* GaP, tin replacing phosphorus (SnP), charge 0, spin 1/2, about C1 symmetry: PBEsol on HSE06 geometries integrated spin density summed over all Ga sites 0.30 electrons, integrated spin density summed over all P sites 0.49 electrons, integrated spin density summed over all Sn sites 0.21 electrons
* GaN, potassium replacing gallium (KGa), charge 0, spin 1, about Cs symmetry: r²SCAN on HSE06 geometries integrated spin density summed over all Ga sites -0.04 electrons, integrated spin density summed over all K sites 0.08 electrons, integrated spin density summed over all N sites 1.97 electrons